Computed values

ordered Mg₀.₂₅Zn₀.₇₅S in P4̄3m, Bi_S, on 1 of 16 sublattice sites by DFT-HSE06 → calculated gap between filled and empty levels 1.134 eV, net spin moment of the cell 1 μB, largest spin moment on one atom 0.357 μB
GaB₂P₂Sb in P3m1, neutral Bᵢ, 24-site supercell by DFT-r2SCAN (remark: doubtful: the moment doesn't fit the electron count, so bands are partly filled on this k-mesh) → calculated gap between filled and empty levels 0.000 eV
antiperovskite Y₃AlC by DFT-HSE06 → calculated gap between filled and empty levels 0.000 eV
Bi₂InSb₃Te₉ in P3m1, Cd_Bi (site 1 of 2), on 1 of 6 sublattice sites by vdW-DF-cx → calculated gap between filled and empty levels 0.000 eV
InGa₆P₄As₃ in Cm, neutral V_P (site 2 of 4), 42-site supercell by r2SCAN+D3(BJ) (remark: doubtful: the moment doesn't fit the electron count, so bands are partly filled on this k-mesh) → calculated gap between filled and empty levels 0.000 eV
SC16 GaAs in Pa3̄, gallium-site vanadium, on 1 of 16 sublattice sites by DFT-r2SCAN → calculated gap between filled and empty levels 0.164 eV
Sn4PtS8Se2 in Cm, Sb substituting for Se (site 2 of 2), 1 in 4 by DFT (LDA) → calculated gap between filled and empty levels 0.000 eV
WMo₃SSe₇ in P3m1, neutral Mo_Se (site 3 of 7), 36-site supercell by DFT-PBEsol → calculated gap between filled and empty levels 0.000 eV
SrAl2As2 in P63/mmc, neutral As vacancy, 40-atom cell by DFT-PBEsol (remark: doubtful: the moment doesn't fit the electron count, so bands are partly filled on this k-mesh) → calculated gap between filled and empty levels 0.000 eV
H₂CuSeO₅ in P1̄, neutral V_O (site 5 of 5), 36-site supercell by DFT-HSE06 → calculated gap between filled and empty levels 2.969 eV, net spin moment of the cell 4 μB, largest spin moment on one atom 0.810 μB
Zn2SnSiO6 in C2, Bi substituting for Sn, 1 in 4 by SCAN0 → calculated gap between filled and empty levels 2.287 eV, net spin moment of the cell 1 μB, largest spin moment on one atom 0.248 μB
Li₂MnTeO₆ in C2, neutral Te_Li (6-fold site), 30-site supercell by DFT-HSE06 → calculated gap between filled and empty levels 2.067 eV, net spin moment of the cell 10 μB, largest spin moment on one atom 3.419 μB
B-Ta₂O₅, Ga_Ta, 25% Ga doping by DFT-r2SCAN → calculated gap between filled and empty levels 0.984 eV
In₂Ga₃P₃Sb₂ in Cm by DFT-r2SCAN → calculated gap between filled and empty levels 0.000 eV
YWN2 in Pnma by DFT-HSE06 → calculated gap between filled and empty levels 0.000 eV
alpha-Al₂O₃, Mn_Al, on 1 of 16 sublattice sites by DFT-HSE06 → calculated gap between filled and empty levels 2.857 eV, net spin moment of the cell 4 μB, largest spin moment on one atom 3.732 μB
4H-SiC, Ni_Si (site 1 of 2), 6.25% Ni doping by r2SCAN50 → calculated gap between filled and empty levels 0.000 eV
In₃AlAsSb₃ in C2, neutral Alᵢ, 48-site supercell by optB86b-vdW → calculated gap between filled and empty levels 0.000 eV
Ba2Bi2O7 in Imma, Rb substituting for Ba (site 2 of 2), 1 in 8 by optB88-vdW → calculated gap between filled and empty levels 0.000 eV
MgO in Fm-3m, Pt substituting for Mg, 1 in 27 by vdW-DF → calculated gap between filled and empty levels 0.935 eV
WCl₃Br in C2/m, I_Br, on 1 of 6 sublattice sites by HISS → calculated gap between filled and empty levels 1.369 eV
stannite Cu₂CdGeSe₄, Na_Cd, on 1 of 4 sublattice sites by DFT-PBEsol → calculated gap between filled and empty levels 0.000 eV
Ba₂WMoO₈ in I4̄, Cl_O (next to 1 W), on 1 of 16 sublattice sites by DD-RSH-CAM → calculated gap between filled and empty levels 3.474 eV, net spin moment of the cell 1 μB
ordered WS₁.₅Te₀.₅ in P3m1, neutral V_Te (site 2 of 2), 36-site supercell by rev-vdW-DF2 → calculated gap between filled and empty levels 0.025 eV